When Hf2Cr3Fe in R-3m (no spin) is calculated with DFT (PBE), the bulk elastic modulus is 195 GPa.
When orthorhombic BeNiTi in Pnma (non-spin-polarized) is calculated with r2SCAN meta-GGA, the bulk elastic modulus is 158 GPa.